{"formula": "amorphous InGaZnO4", "case": "O atom (bonded to 2 In, 1 Ga and 1 Zn; 3.47 Å from the defect) at interstitial H (charge -1; as a hydroxyl; nearest metals Zn at 2.2 Å, Zn at 2.3 Å, Ga at 2.4 Å, In at 2.7 Å and In at 3.0 Å)", "xc": "HSE06 on r²SCAN geometries", "remark": "such values missed their lab check; a learned potential made the glass; it may ionize in a larger cell; metals trap two of the electrons, and in HSE06 such forms are almost never as stable as charge +1; includes a lasting rearrangement of the glass", "NQCC C_Q for ¹⁷O [MHz]": -3.77}